DFT results

Calculations on the gas-phase dissociative ionization e⁻ + CHF2CF2CH2F → CHF2CF2 + CH2F⁺ + 2 e⁻ (parent molecule: 1,1,2,2,3-pentafluoropropane) with r²SCAN-D4//ωB97X-D3(BJ) yield a thermochemical threshold at 0 K of 12.92 eV. With PBE0-D3(BJ)//ωB97X-D3(BJ), we obtain for the gas-phase dissociative ionization e⁻ + SnMeF2 → SnF2⁺ + CH3 + 2 e⁻ (remark: not checked against measurements) a thermochemical threshold at 0 K of 11.76 eV.